DFT results

An O atom (in HO2; bonded to H and O) of reacted O2 (turned into HO2 (with H from the slab, on Si)) on α-cristobalite SiO2(101) containing 4.9 Si–H bonds per nm² (adsorbed at an areal density of 0.61/nm²) was studied in r2SCAN ΔSCF on r2SCAN+rVV10 geometries (remark: not checked against measurements; other products may be lower), where its ΔBE_initial(O 1s) vs. O bonded to 2 H in H2O(g) equals 2.13 eV. A surface O atom (bonded to Mo of the adsorbate; 3.6 Å above the adsorbate-free surface's top heavy atom) beside reacted MoF6 (split into F5MoO (with O from the slab, on La) and F (on La)) on bare (0001)-oriented slab of hexagonal La2O3 (adsorbed at an areal density of 0.83/nm²) was studied in r2SCAN ΔSCF on r2SCAN+rVV10 geometries (remark: its lab check passed, but had no case like this; the substrate's O line converged slowly; other products may be lower), where its initial-state contribution to the O 1s core-level shift relative to the substrate peak equals 3.94 eV. An O atom (bonded to 2 Si at 1.62 to 1.66 Å with an angle of 136°; 3.6 Å from the defect's centre; 0.5 Å into the amorphous SiO2 from the interface) at a Si dangling bond (backed by three Si, a centre of the Pb family) (charge 0; spin moment 1 μB; 1.1 Å into the Si from the interface) in a stack of SiO2 on (111)-oriented Si was studied in PBEsol ΔSCF on HSE06 geometries (remark: atoms' shifts narrowly missed their lab check; one small model of the interface), where its initial-state part of ΔEB(O 1s) w.r.t. the mean EB of interior sites in amorphous SiO2 with the defect absent equals 0.08 eV and its final-state contribution to the O 1s core-level shift relative to the mean line inside defect-free amorphous SiO2 equals -1.19 eV.